Computed values

Q: What does r²SCAN+U give for NaMoS2O8 (No. 147)?
A: The dNN(S–O) is 1.44 angstrom, the dNN(Mo–O) is 2.11 angstrom and the dNN(Na–O) is 2.84 angstrom.

Q: What does r²SCAN+U give for NpIn2Ba3O9 (No. 164)?
A: The dNN(Np–O) is 2.06 angstrom, the dNN(In–O) is 2.10 angstrom and the dNN(Ba–O) is 2.84 angstrom.